Simulation summary

compound & space group & system & method & result \\
\hline
YbMg2Sb2 & P-3m1 & - & r2SCAN+rVV10 & density 5.62 g/cm³; energy above competing phases -91 meV/atom; cohesive energy 3.14 eV/atom \\
CrSm2N3 & Immm, No. 71 & treated as non-magnetic & DFT-PBE & density 8.02 g/cm³; states at Fermi level 0.75 per eV per atom \\
Al3Ni2Lu & P6/mmm, No. 191 & - & DFT-PBE & density 6.62 g/cm³; energy above competing phases 2 meV/atom; cohesive energy 4.64 eV/atom; states at Fermi level 0.40 per eV per atom \\
Sn3Sc4S12 & P2/m, No. 10 & - & DFT-r2SCAN & density 3.51 g/cm³; cohesive energy 4.55 eV/atom \\
TiMnFe4Si2 & P4/mmm & - & DFT-PBE & density 7.09 g/cm³; energy above competing phases 9 meV/atom; cohesive energy 5.25 eV/atom; states at Fermi level 0.89 per eV per atom \\
B2 RhSc & - & - & DFT-r2SCAN & density 7.42 g/cm³; cohesive energy 5.81 eV/atom; states at Fermi level 0.27 per eV per atom \\
LuThTaO6 & P-1 & - & DFT-r2SCAN & density 9.77 g/cm³; cohesive energy 7.63 eV/atom \\
CoNiSe2 & P-4m2, No. 115 & - & DFT-r2SCAN & density 5.67 g/cm³; energy above competing phases 87 meV/atom; cohesive energy 3.85 eV/atom; states at Fermi level 0.46 per eV per atom \\